Simulation summary

Ar segregated to the coincidence interface between Mo(110) and TiN(001), solute coverage 1 atom per 0.84 nm², 12:10 coincidence cell, 26.2° rotation, TiN strained -1.9% and -4.1% by DFT-r2SCAN (remark: not checked against measurements; an idealized interface, with no sites tried inside the TiN; the fracture surfaces are metastable) → free-surface segregation energy from a substitutional site in bulk Mo (negative if bound) (solute on the Mo fracture surface) -8.66 eV
Mn at the Σ13 (510)[001] STGB in bcc Mo, 1 solute atom per 0.76 nm² by DFT-r2SCAN (remark: not checked against measurements) → free-surface segregation energy from a substitutional site in bulk Mo (negative if bound) (solute left where the cleavage finds it) -1.20 eV
Ge solute at the CSL-matched Mo(110)‖Ru(0001) interface, 1 solute per 1.05 nm², 15:16 surface unit cell match, twist angle 24.7°, Ru strain 3% and 0.9% by DFT-r2SCAN (remark: not checked against measurements; an idealized interface, with no sites tried inside the Ru) → free-surface segregation energy from a substitutional site in bulk Mo (negative if bound) (solute on the Ru fracture surface) -1.26 eV